DFT results

non-crystalline InGaZnO4, H atom (of a hydroxyl; nearest O at 0.970 and 2.75 Å; its O has In at 2.18 Å (which has 5 O), In at 2.23 Å (6 O), In at 2.52 Å (6 O)) at interstitial H (charge +1; as a hydroxyl; nearest metals In at 2.6 Å, In at 2.6 Å, In at 2.8 Å, Ga at 3.3 Å and In at 3.3 Å)
functional: HSE06 on r2SCAN geometries
remark: such values missed their lab check, which had only other elements; a learned potential made the glass
C_Q (e²qQ/h) of ²H: 0.293 MHz
asymmetry parameter of the nuclear quadrupole interaction: 0.06